a substrate-free HfO<sub>2</sub> film 6 cation layers thick, cut parallel to the (100) plane of the antipolar Pbca crystal (indexed on a 10.0 × 5.2 × 5.0 Å cell, at -3% biaxial strain, bare) was studied in r2SCAN+rVV10 (remark: not checked against measurements), where its normal stress along the film's 4.89 Å in-plane cell edge for bulk material under identical strain (compression negative) equals -13.35 GPa, its σ<sub>yy</sub> of the identically strained bulk (in-plane y ⊥ 4.89 Å lattice vector, tensile > 0) equals -15.02 GPa and its bulk shear stress magnitude τ at the same strain (in-plane, along the 4.89 Å cell edge) equals 0.01 GPa. Within r2SCAN+rVV10, a free-standing (001) film of 6 cation layers cut from polar orthorhombic (Pca21) Hf0.5Zr0.5O2 (polar axis c, Hf and Zr in alternate planes, at -3% biaxial strain, with 1 × (OH⁻ added on the positive face and H⁺ added on the negative face) per 25 Å² cell) (remark: not checked against measurements) is found to have a normal stress along the film's 4.89 Å in-plane cell edge for bulk material under identical strain (compression negative) of -15.29 GPa, a σ<sub>yy</sub> of the identically strained bulk (in-plane y ⊥ 4.89 Å lattice vector, tensile > 0) of -16.80 GPa, a bulk shear stress magnitude τ at the same strain (in-plane, along the 4.89 Å cell edge) of 0.21 GPa, a tensile (+) or compressive (−) surface stress along the cell's 4.89 Å axis of 3.58 N/m, a transverse surface stress (90° to the 4.89 Å cell axis, tensile > 0) of 0.43 N/m and a shear surface stress abs(f<sub>12</sub>) (axis 1 along the 4.89 Å lattice vector) of 1.75 N/m.